Calculated properties

1. Rb2K2Sr3CaBi4 in No. 42, on the lattice of Rb2K2Sr3CaSb4: DFT-r2SCAN mean nearest-neighbor separation 3.371 Å, average first-shell bond length around the Bi site 3.466 Å
2. ilmenite-type MgSnO3 in R-3: DFT-PBEsol softest optical mode frequency at q = 0 (negative if unstable) 152.9 cm-1
3. Na6O2S in No. 162: DFT-PBEsol electron band mass 0.29 mₑ
4. La4O in No. 221, -2.4% biaxial strain in the (110) plane: DFT (LDA) softest optical mode frequency at q = 0 (negative if unstable) 78.79 cm-1
5. In2SSe2 in No. 12: DFT-PBEsol (remark: doubtful) static dielectric constant ε_0 31.3
6. Ti3Zn2Al in P4/mmm: DFT-PBEsol density of states N(E) averaged over approximately E_F ± 0.2 eV 0.967 states/eV per atom, Voigt–Reuss–Hill shear modulus 52.22 GPa, Young's modulus E in the Hill approximation 137.1 GPa, elastic constant C11 147.6 GPa, elastic constant C12 110.2 GPa, elastic constant C13 105.4 GPa
7. BaSrPt2Ge6 in No. 38: DFT-r2SCAN (remark: without LO-TO splitting) highest optical phonon frequency at Γ 232 cm-1
8. TbSBr in P4/nmm: SevenNet-0 (machine-learned potential) volume per atom 23.4 A^3/atom
9. MgPt2Sn in No. 139: DFT-PBEsol softest optical mode frequency at q = 0 (negative if unstable) 68.13 cm-1
10. RbLiCdSe2 in No. 119, on the lattice of RbLiCdS2: DFT-HSE06 theoretical energy band gap 2.65 eV
11. KRbAl2Te4 in No. 10: DFT-r2SCAN mass per unit volume 3.823 g/cc, mean nearest-neighbor separation 2.893 Å, cell length a 6.308 Å, b lattice parameter 6.586 Å, unit-cell parameter c 7.806 Å, conventional-cell β 112.7 °
12. Ca3ZnAl3Cd2 in No. 189: DFT-PBEsol volume per atom 22.3 A^3/atom
13. CdIn2Se4 in I-42m: DFT-PBEsol (remark: doubtful) static dielectric constant ε_0 11.9
14. antifluorite Rb2Te in Fm-3m: DFT-HSE06 theoretical energy band gap 2.66 eV [expt.: Rb2Te (phase not stated): band gap 3.3 eV]
15. K2Bi2O5 in No. 1: DFT (LDA) (remark: doubtful: it includes the strain energy of another functional's geometry) formation energy from the elements -1.51 eV per atom
16. ordered In0.5Al0.5Sb in No. 160: DFT-r2SCAN formation energy from the elements -0.24 eV per atom
17. IrPtCuGa in F-43m: DFT (LDA) density of states N(E) averaged over approximately E_F ± 0.2 eV 0.340 states/eV per atom, mean magnitude of the group velocity on the Fermi surface 6.225 10⁵ m/s
18. LaYGa2 in No. 38: DFT-r2SCAN density of states N(E) averaged over approximately E_F ± 0.2 eV 0.603 states/eV per atom, mean magnitude of the group velocity on the Fermi surface 2.676 10⁵ m/s, direction-averaged Drude plasma frequency 2.315 eV, direction-averaged ρλ 28.84 10⁻¹⁶ Ω m²
19. Sc2TiGeN in P4/mmm: DFT-r2SCAN (remark: doubtful: a missing or small moment may come from starting with too little spin, or none) density of states N(E) averaged over approximately E_F ± 0.2 eV 0.841 states/eV per atom
20. Rh3Al in P63/mmc: DFT (LDA) formation energy from the elements -0.46 eV per atom
21. CdSnS2 in No. 123: DFT-r2SCAN formation energy from the elements -0.55 eV per atom
22. AuAlSeS in No. 2: DFT-r2SCAN electron band mass 0.29 mₑ
23. D019 Ni3In, -2.4% uniaxial strain along [1-100]: HLE17 net magnetic moment μ 0.04 μB/atom
24. Sc2Zr3N4 in P-3m1: DFT-PBEsol (remark: doubtful) density of states N(E) averaged over approximately E_F ± 0.2 eV 0.407 states/eV per atom
25. Ta2Hf3VC3 in No. 156: PET-OMAD-S (machine-learned potential) volume per atom 14.3 A^3/atom
26. Ga2Al4N5As in No. 8: DFT-PBEsol bulk modulus B_0 155 GPa
27. TaAg2Cu3 in No. 99, at 4 GPa: DFT-r2SCAN volume per atom 14.1 A^3/atom
28. In3AlP3As in No. 25: revTPSS (remark: doubtful: it includes the strain energy of another functional's geometry) formation energy from the elements -0.24 eV per atom
29. GeTiO4 in No. 9, -2% biaxial strain in the (100) plane: SevenNet-0 (machine-learned potential) softest optical mode frequency at q = 0 (negative if unstable) 23.27 cm-1
30. Nb6SnIr in No. 200: DFT (LDA) (remark: doubtful: it includes the strain energy of another functional's geometry) excess enthalpy over a mechanical mixture of Pm-3n Nb3Ir and Pm-3n Nb3Sn 31.73 meV/atom
31. In4Ga2As3Sb3 in No. 156, +1% uniaxial strain along [1-100], other dimensions held: PET-OMat-S (machine-learned potential) strain energy per atom 0.683 meV/atom, σ (uniaxial, tension positive) 0.685 GPa
32. PbSiGe2 in No. 25: DFT-HSE06 Debye temperature derived from elastic moduli 287.6 K